Computed values

1. Si4C3Ge (space group Pmc21): DFT-r2SCAN calculated smallest direct gap 0.904 eV